DFT results

Within DFT-r2SCAN, AuFeOS (#67) is found to have a net magnetic moment μ of 0.00 μB/atom.